DFT results

Compound & Symmetry & System & Theory & Result \\
\hline
TiNbSiGe & Cm & (010) surface plane, 9.1 Å thick & revPBE & density of states N(E) averaged over approximately EF ± 0.2 eV 0.533 states/eV per atom \\
HfTiVN3 & Imm2 & - & r2SCAN & density of states N(E) averaged over approximately EF ± 0.2 eV 0.381 states/eV per atom; spin polarization around the Fermi energy 8.95 %; maximum local spin moment 1.828 μ_B \\